Simulation summary

In36RuTe18Se17 (space group P3m1)
functional: r2SCAN+rVV10
remark: the magnetic order is undecided
magnetization M: 0.01 μB per atom

Pd2Ag (space group I4/mmm)
functional: r2SCAN meta-GGA
crystal density: 11.35 g cm⁻³
decomposition energy ΔE_d (compound minus competing phases): 12 meV/atom
cohesive energy (E_coh): 3.73 eV/atom
N(E_F): 0.74 per eV per atom

Hf4SiC2 (space group Cmcm)
functional: r2SCAN meta-GGA
elongation of the equilibrium crystal shape: 1.1
flatness of the crystal's equilibrium form: 1.03
dominant facet family's share of the equilibrium crystal shape (ECS) area: 53 %
average surface energy of the equilibrium crystal shape: 2.081 J/m²
ΔE_f (5 nm particle): -0.625 eV/atom
equilibrium crystal shape (ECS) sphericity Ψ: 0.89

Fe6CoGa (space group P4/mmm)
functional: r2SCAN meta-GGA
bulk elastic modulus: 178 GPa

HfNi2Si2 (space group I4/mmm)
functional: r2SCAN meta-GGA
minimum anti-site pair energy: 2.08 eV

CsCuO2 (space group Cmcm)
functional: r2SCAN meta-GGA
modulus of elasticity in shear: 13 GPa
Young's modulus E: 35 GPa

Sc2CoAl4Ge2 (space group I4/mmm), (001) face, spin-paired calculation
functional: r2SCAN meta-GGA
surface energy σ: 1.02 J/m²

rock-salt cobaltous oxide
functional: r2SCAN meta-GGA
crystal density: 6.58 g cm⁻³
cohesive energy (E_coh): 4.86 eV/atom
experiment: density 6.45 g/cm³ (fcc), cohesive energy 911.8 kJ/mol (298.15 K, atomisation enthalpy at 298 K)

RbCeTe2 (space group R-3m)
functional: r2SCAN+rVV10
ΔE_f: -1.67 eV/atom

NiAsSe3 (space group C2/m)
functional: HSE06 hybrid DFT
computed energy gap: 1.30 eV

Ba2MnGe2O7 (space group P-42_1m), face: (0 0 1)
functional: r2SCAN, with faces that PET-OMat relaxed and DFT didn't
nanoparticle formation energy at a size of 5 nm, from slabs relaxed only with a machine-learned interatomic potential: -2.326 eV/atom

Ba2Nb2O7 (space group C2/m), (110) face
functional: r2SCAN meta-GGA
surface energy σ: 0.48 J/m²